CaPt2AlSi (space group P4/nmm), (100) surface, 4.1 Å film by DFT (r2SCAN) => average nearest-neighbour interatomic distance 2.488 Å, film thickness (nucleus to nucleus) 2.864 Å, closest atom–atom distance 2.340 Å
InYSe$_2$ (space group R3m), (11$\bar{2}$0)-oriented surface, 6.1 Å film by hybrid DFT (HSE06) => average nearest-neighbour interatomic distance 2.789 Å, film thickness (nucleus to nucleus) 5.104 Å, closest atom–atom distance 2.718 Å
CoNi2Cu (space group P4/mmm), (110) surface, 7.0 Å film by DFT (PBEsol) => average nearest-neighbour interatomic distance 2.391 Å, film thickness (nucleus to nucleus) 5.286 Å, closest atom–atom distance 2.366 Å
GaInB$_2$As$_4$ (space group P1), (010)-oriented surface, 5.5 Å film by hybrid DFT (HSE06) => average nearest-neighbour interatomic distance 2.184 Å, film thickness (nucleus to nucleus) 4.372 Å, closest atom–atom distance 2.029 Å
Al3Ga5C6 (space group Pm) by DFT (r2SCAN) (remark: doubtful: two programs disagree under PBEsol) => average nearest-neighbour interatomic distance 1.987 Å, cell parameter a 5.829 Å, unit cell dimension c 8.762 Å, average nearest-neighbor distance around Ga (CN = 4) 2.107 Å
Al$_4$GaFe$_5$ (space group P4/mmm), (110)-oriented surface, 8.1 Å film by DFT (PBEsol) => average nearest-neighbour interatomic distance 2.468 Å, film thickness (nucleus to nucleus) 6.743 Å, closest atom–atom distance 2.440 Å
Au$_8$Co (space group I4/mmm), (100)-oriented surface, 8.7 Å film by DFT (r2SCAN) (remark: not the ground state) => average nearest-neighbour interatomic distance 2.776 Å, film thickness (nucleus to nucleus) 7.190 Å, closest atom–atom distance 2.714 Å
Zn$_3$STe$_2$ (space group Imm2), (100)-oriented surface, 12.4 Å film by hybrid DFT (HSE06) => average nearest-neighbour interatomic distance 2.425 Å, film thickness (nucleus to nucleus) 11.02 Å, closest atom–atom distance 2.272 Å
Ru$_7$Mo (space group P$\bar{6}$m2), (11$\bar{2}$0)-oriented surface, 5.4 Å film by DFT (r2SCAN) => average nearest-neighbour interatomic distance 2.512 Å, film thickness (nucleus to nucleus) 4.050 Å, closest atom–atom distance 2.462 Å
CaY2Au3 (space group P4/mmm), (110) surface, 10.1 Å film by DFT (r2SCAN) => average nearest-neighbour interatomic distance 2.960 Å, film thickness (nucleus to nucleus) 7.668 Å, closest atom–atom distance 2.896 Å
Cu$_2$CoRu (space group P4/mmm), (110)-oriented surface, 5.3 Å film by DFT (PBEsol) => average nearest-neighbour interatomic distance 2.445 Å, film thickness (nucleus to nucleus) 3.506 Å, closest atom–atom distance 2.378 Å
InRuSc (space group I4mm), (110)-oriented surface, 11.8 Å film by DFT (r2SCAN) => average nearest-neighbour interatomic distance 2.697 Å, film thickness (nucleus to nucleus) 9.781 Å, closest atom–atom distance 2.544 Å
CsYCdBr6 (space group P312), (11-20) surface, 7.2 Å film by hybrid DFT (HSE06) => average nearest-neighbour interatomic distance 2.746 Å, film thickness (nucleus to nucleus) 7.191 Å, closest atom–atom distance 2.578 Å
Mo$_5$NbTa$_2$ (space group I4/mmm), (100)-oriented surface, 4.5 Å film by DFT (r2SCAN) => average nearest-neighbour interatomic distance 2.606 Å, film thickness (nucleus to nucleus) 2.432 Å, closest atom–atom distance 2.535 Å
TaTiSb (space group I4/mmm), (100)-oriented surface, 6.0 Å film by DFT (r2SCAN) => average nearest-neighbour interatomic distance 2.773 Å, film thickness (nucleus to nucleus) 4.211 Å, closest atom–atom distance 2.687 Å
CrAl, (110) film, about 11 Å thick, with In for the outermost Al by DFT (PBEsol) (remark: doubtful) => average nearest-neighbour interatomic distance 2.403 Å, out-of-plane distance between the outermost atoms 10.71 Å, minimum distance d$_{min}$ from a substitution site to any atom in the rest of the slab 2.645 Å